DFT results

According to RPBE//rev-vdW-DF2, MoOCl4 on β-Mo2N(001) with both Mo and N atoms in the terminating layer (remark: the same calculation in rev-vdW-DF2 missed its lab check; some starts fell apart, so it may be short-lived) has an adsorption energy (negative if bound) of -4.34 eV and a formation energy (against Mo(s), HCl(g), H2O(g) and H2(g)) of -5.02 eV.
According to r2SCAN meta-GGA, N on Al's site in wurtzite AlN (P63mc) (net spin 1 μB at charge -3 and 0 μB at charge -4, in a metastable form at charge -3) (remark: an unsure charge correction; such energies were too low in their lab check) has a vertical photoionization energy (electron release from charge -4) of 1.79 eV and a vertical emission energy if radiative (hole capture at charge -4) of 3.11 eV.
According to HSE06 + transition-state theory with r2SCAN prefactors, oxygen vacancy (V_O) in amorphous indium gallium zinc oxide with In:Ga:Zn = 2:1:1 (171-atom sample no. 8) (remark: a learned potential made the glass; not checked against measurements) has an activation energy of the defect's diffusivity (charge +2, 100 to 400 °C) of 1.58 eV and a log10 of the diffusivity's Arrhenius prefactor in cm²/s (charge +2, 100 to 400 °C) of -2.2.
According to r2SCAN meta-GGA, an interstitial N at the Σ11 symmetric tilt grain boundary (113)[1-10] in NiSi2 with the fluorite (CaF2) structure (one solute atom per 0.72 nm²) (remark: not checked against measurements) has a Rice-Wang change in the work of separation per solute atom (negative if embrittling) (solute at its most stable site on either fracture surface) of -0.63 eV, a change in the work of separation per area (solute at its most stable site on either fracture surface) of -0.14 J/m² and a free-surface segregation energy from an interstitial site in bulk NiSi2 (negative if bound) (solute at its most stable site on either fracture surface) of -2.38 eV.
According to r2SCAN-D4//ωB97X-D3(BJ), the gas-phase dissociative ionization e⁻ + BMe(OtBu) → B(OtBu) + CH3⁺ + 2 e⁻ (remark: not checked against measurements) has a thermochemical threshold energy at 0 K of 12.65 eV.
At the PBE0-D3(BJ)//ωB97X-D3(BJ) level, electron-impact polar dissociation of CdF gas to F⁻ + Cd⁺ (remark: not checked against measurements) shows a thermochemical threshold energy at 0 K of 8.06 eV.
At the PBEsol at r2SCAN's lattice level, the C_As defect in CuAu-I ordered In0.5Ga0.5As (P-4m2, #115) (In and Ga in alternate (001) planes (the real alloy is mostly random), charge -1, C2v symmetry, local vibrational mode: the 3rd highest of 3) shows a harmonic wavenumber (64-site cell, one k-point) of 489 cm-1.
At the HSE06 hybrid DFT level, Re_Zr in free-standing monolayer β-ZrNCl (remark: depends on the cell's size; a hybrid suits the metal reservoir poorly; not checked against measurements) shows a formation energy when neutral (from hcp Re and hcp Zr) of 7.19 eV.
At the RPBE//rev-vdW-DF2 level, the SiBr–TiSi2(131) adsorption system (Strukturbericht C54 substrate, Si/Ti termination, Miller indices in the a < b < c setting) (remark: the same calculation in rev-vdW-DF2 missed its lab check; some starts fell apart, so it may be short-lived) shows a formation energy (against SiH4(g), HBr(g) and H2(g)) of -0.84 eV.
According to ωB97M-V/SMD//B3LYP-D4 with 12 explicit outer waters, [Mo(OH)4(H2O)2](aq) (octahedral, triplet) has a mean total intrinsic atomic orbital charge on the outer waters of -0.01 e.
According to r2SCAN with HSE06 band edges, the Au_i defect in sapphire (Al2O3) (in the growth that favours it most, with chemical potentials relative to the elements of 0 eV for Au) (remark: a lower state may be missing; not checked against measurements) has a formation energy with Fermi level at valence band top (charge 0) of 13.06 eV and a formation energy with Fermi level at valence band top (charge -1) of 18.52 eV.
According to harmonic transition-state theory on rev-vdW-DF2, the reaction CH3CNHCH2* → CH3CNHCH* + H* on Rh(111) (remark: this method missed its lab check on barriers) has a log10 of the forward rate constant in s⁻¹ (200 °C) of 9.9, a log10 of the forward rate constant in s⁻¹ (300 °C) of 10.6, a log10 of the forward rate constant in s⁻¹ (400 °C) of 11.1 and a log10 of the backward rate constant in s⁻¹ (300 °C, per site at unit coverages) of 7.0.
According to r2SCAN meta-GGA, F in an interstitial site of the Σ3 (112)[1-10] symmetrical tilt boundary in CsCl-structured NiAl (most stable site, one solute atom per 0.80 nm²) has a shortest F-Al distance from the solute of 1.75 Å, a shortest F-Ni distance from the solute of 2.31 Å, a Bader charge of the F solute of -1.04 e and a Voronoi volume of the F solute of 10.0 Å³.
At the harmonic transition-state theory on rev-vdW-DF2 level, Mo–Cl bond cleavage in adsorbed MoCl, leaving Mo* and Cl*, on Mo5Si3(110) with Si termination (remark: this method missed its lab check on barriers) shows a log10 of the forward rate constant in s⁻¹ (200 °C) of -3.2, a log10 of the forward rate constant in s⁻¹ (300 °C) of -0.5, a log10 of the forward rate constant in s⁻¹ (400 °C) of 1.4 and a log10 of the backward rate constant in s⁻¹ (300 °C, per site at unit coverages) of 5.3.
At the rev-vdW-DF2 level, the band of the O-H stretch of OH bonded to Si (2 modes per cell) at the reacting site before the step O-H* + SiMe3Cl → O-SiMe2Cl* + CH4 on a-SiO2 terminated by OH at an areal density of 4.1 nm⁻² (1.5 nm² cell) (remark: such values missed their lab check in r2SCAN+rVV10; one small patch, and a learned potential made the glass) shows a harmonic wavenumber (intensity-weighted mean) of 3716 cm-1.
At the scalar-relativistic PBE0 level, the isolated neutral Ge–Os diatomic system (lowest electronic state found, relative to the separate atoms) (remark: not checked against measurements; lacks spin-orbit coupling, which matters here) shows an interaction energy (1 Å apart) of 181.3 eV, an interaction energy (1.1 Å apart) of 113.5 eV, an interaction energy (1.2 Å apart) of 71.43 eV, an interaction energy (1.3 Å apart) of 44.80 eV, an interaction energy (1.4 Å apart) of 27.20 eV and an interaction energy (1.5 Å apart) of 15.52 eV.